Calculated properties

Compound; Space group; System; Functional; Remark; Result
F6ZnZr; R-3, No. 148; under uniaxial strain of +0.8% in the [0001] direction; HLE16; -; "mean electronic relative permittivity 1.925; long-wavelength refractive index (mean over directions) 1.387; birefringence (extraordinary less ordinary index) 0.003"
Ga5P3Se3; Pmm2, No. 25; -; PBEsol; doubtful; "mean electronic relative permittivity 9.604; mean lattice thermal conductivity at 300 K 9.067 W/(m K); mean lattice thermal conductivity at 300 K with a single isotope of each element 9.495 W/(m K); long-wavelength refractive index (mean over directions) 3.099"
MgO4Y2; Fd-3m, No. 227; -; r2SCAN; -; "mean electronic relative permittivity 3.466; long-wavelength refractive index (mean over directions) 1.862; birefringence (extraordinary less ordinary index) 0.000"
BiHf2NaO6; Imm2, No. 44; -; LDA; -; "mean electronic relative permittivity 5.301; long-wavelength refractive index (mean over directions) 2.302"